DFT results

| Formula | Symmetry | System | Method | Calculated VBM–CBM gap [eV] |
|---|---|---|---|---|
| Zn3CdGa2N2O4 | P1 | +1.5% uniaxial strain along [100] | r2SCAN | 1.1 |